First-principles data

formula	symmetry	system	method	result
Sn6CoY2(010)	Cmmm	spin-restricted	DFT (r2SCAN)	γ_surf 0.9 J m⁻²
MoCrP2	P63/mmc	-	DFT (r2SCAN)	shear modulus 105 GPa; Young's modulus E 252 GPa
SnKSb	P63mc	neutral Sn vacancy defect, in the tin-rich limit	r2SCAN+rVV10	formation enthalpy 1.8 eV
MnHg2Cs3Cl9	R-3m	-	r2SCAN+rVV10	incompressibility 22 GPa